## LaPtAs (space group No. 187)
r²SCAN results
enthalpy of formation: -1.5 eV per atom

## Pb3CdS4 (space group C2/m)
GGA-PBEsol results
enthalpy of formation: -0.5 eV per atom

## Mo4ZnGeC2 (space group P-6m2)
DFT-LDA results
enthalpy of formation: -0.1 eV per atom

## Nb₃FeRh₂ (space group No. 123)
vdW-DF2 results
remark: doubtful: it includes the strain energy of another functional's geometry
enthalpy of formation: -0.1 eV per atom

## BaMgIn₂ (space group No. 225)
r²SCAN results
enthalpy of formation: -0.3 eV per atom

## Ir2As2TeSe (space group P21)
DFT-LDA results
remark: doubtful: it includes the strain energy of another functional's geometry
enthalpy of formation: -0.5 eV per atom

## ordered Ta₁.₅Nb₀.₅N (space group No. 156)
WC results
remark: doubtful: it includes the strain energy of another functional's geometry
enthalpy of formation: -0.9 eV per atom

## K₃LuBr₆ (space group No. 146)
DFT-LDA results
remark: doubtful: it includes the strain energy of another functional's geometry
enthalpy of formation: -2.0 eV per atom

## Cu2AlBiO6 (space group R3)
GGA-PBEsol results
enthalpy of formation: -1.2 eV per atom

## ZrPt8 (space group I4/mmm)
r²SCAN+SOC results
enthalpy of formation: -0.5 eV per atom

## LaSc₂Zn (space group No. 123)
GGA-PBEsol results
enthalpy of formation: -0.1 eV per atom

## In₂Al₂N₃P (space group No. 156)
r²SCAN+SOC results
enthalpy of formation: -0.5 eV per atom